Computed values

When MgCdZnTeSe₂ in No. 6 is calculated with DFT (r2SCAN), the mean bond length at the Te site for 4-fold coordination is 2.711 Å and the mean bond length at the Se site for 4-fold coordination is 2.594 Å.
When AgGaTeS in No. 24 is calculated with hybrid DFT (HSE06), the mean bond length at the Te site for 4-fold coordination is 2.692 Å.
When Cd₂HgZnTe₂SeS in No. 25 is calculated with hybrid DFT (HSE06), the mean bond length at the Te site for 4-fold coordination is 2.761 Å.
When Cd₃HgZn₂Te₆ in No. 8 is calculated with hybrid DFT (HSE06), the mean bond length at the Te site for 4-fold coordination is 2.783 Å.
When Cd4Hg2Se2TeS3 in C2 is calculated with hybrid DFT (HSE06), the mean bond length at the Te site for 4-fold coordination is 2.793 Å and the mean bond length at the S site for 4-fold coordination is 2.576 Å.
We ran DFT (r2SCAN) on CuHg2GaTe2S2 in C2 and found that its mean bond length at the Te site for 4-fold coordination is 2.719 Å and its mean bond length at the S site for 4-fold coordination is 2.464 Å.